Compound; Symmetry; Case; Functional; Result
ordered Sn0.5Ge0.5S0.25Se1.75; No. 6; neutral Se on the Sn site (Se_Sn) (next to 1 S and 5 Se), 24-atom cell; r²SCANh; "theoretical widest DOS gap near the Fermi level EF 0.831 eV; theoretical occupied-unoccupied gap 0.831 eV"
L12 TaCo3; Pm-3m; -; LDA; density of states within about 0.4 eV of the Fermi energy 1.118 states/eV per atom